First-principles data

| formula | case | method | remark | energy of the initial state relative to the neutral passivated site alone and HF in the gas [eV] | energy of the transition state relative to the neutral passivated site alone and HF in the gas [eV] | reaction energy from separated reactants to separated products [eV] |
|---|---|---|---|---|---|---|
| dangling bond of O3≡Si• type near the SiO2/Si0.75Ge0.25(001) interface (Si0.75Ge0.25 strained to Si) | 3.6 Å into the amorphous SiO2 from interface 2, total charge 0, reaction: Si-H + HF → Si-F + H2 | HISS | one path at one site in one model; not checked against measurements | -0.36 | 1.51 | -1.36 |